Simulation summary

| compound | space group | case | functional | density of states within about 0.2 eV of the Fermi level [states/eV per atom] |
|---|---|---|---|---|
| BaPdGe3 | I4mm | at 1 GPa | DFT-PBEsol | 0.377 |